crystal & space group & case & method & remark & result \\
\hline
Ca$_{2}$Pt$_{2}$Zn$_{3}$ & C2/m & - & r2SCAN & - & platinum electric field gradient (V$_{zz}$) 24.6 ×10²¹ V/m²; Pt quadrupolar asymmetry parameter η$_{Q}$ 0.58 \\
C$_{10}$H$_{17}$AuCuN$_{6}$O & P-1 & - & r²SCAN+rVV10 & - & gold electric field gradient (V$_{zz}$) 65.3 ×10²¹ V/m²; Au quadrupolar asymmetry parameter η$_{Q}$ 0.02 \\
FeNi3Zn & C2/m & - & r²SCAN + spin-orbit coupling & - & iron orbital moment m$_{orb}$ for S ∥ c 0.059 μB; μ$_{orb}$ of Fe (spins ∥ b) 0.054 μB \\
Zr$_{3}$Co$_{2}$Ir & Cmmm & - & r2SCAN & - & magnitude of the Ir quadrupole coupling constant 308 MHz; highest nuclear quadrupole resonance frequency of iridium 156 MHz \\
La$_{2}$Ni$_{4}$IrGe$_{3}$ & P-4m2 & - & r2SCAN & - & universal elastic anisotropy (A$_{U}$) 0.65 \\
Li$_{2}$TlMnCl$_{8}$ & P-1 & - & r²SCAN+U shifted to the HSE06 gap & - & threshold energy for direct absorption of 10 per micrometer 3.78 eV \\
Pt$_{4}$Au$_{5}$ & I4/mmm & - & r2SCAN & - & platinum electric field gradient (V$_{zz}$) 1.18 ×10²¹ V/m²; Pt quadrupolar asymmetry parameter η$_{Q}$ 0.55 \\
CoAuSe$_{2}$ & P2$_{1}$/m & - & r2SCAN & - & magnitude of the Au quadrupole coupling constant 527 MHz; highest nuclear quadrupole resonance frequency of gold 263 MHz \\
BaCu$_{3}$O$_{4}$ & Cmmm & Cu 2p core level, reference: copper, in space group 225 & r2SCAN & Divalent Cu's line probably comes out about 2 eV too low, so even the shift's sign may be wrong & E$_{B}$ measured from E$_{VBM}$ 931.56 eV; core-level binding energy shift -1.14 eV; final-state contribution to the core-level shift -1.28 eV \\
Sr2Pb2ErCu3O8 & P4/mmm & - & r2SCAN & - & spin-wave velocity along the slowest direction 3.8 km/s \\
Mg$_{2}$IrPt & P4/mmm & 193Ir Mössbauer spectrum & r2SCAN & - & quadrupole splitting (QS) at the Ir site -0.17 mm/s \\
aktashite (Cu$_{6}$Hg$_{3}$As$_{4}$S$_{12}$) & - & Se-on-As substitution, site 9b at 0.17 0.12 0.99 & HSE06 & - & E(0/1+) - E$_{VBM}$ 0.41 eV; E$_{CBM}$ - E(0/1+) 0.84 eV; E(1-/0) - E$_{VBM}$ 0.59 eV; E$_{CBM}$ - E(1-/0) 0.66 eV; E(3-/1-) - E$_{VBM}$ 1.16 eV; E$_{CBM}$ - E(3-/1-) 0.09 eV \\